{"compound": "GeInO7ScSi", "space_group": "P1", "method": "RPBE", "remark": "doubtful: it includes the strain energy of another functional's geometry", "enthalpy of formation [eV/atom]": -2.18}
{"compound": "LiZn3", "space_group": "P6_3/mmc", "system": "(0001) surface, film 8.6 angstroms in thickness", "method": "r²SCAN", "surface energy γ [J m-2]": 0.88}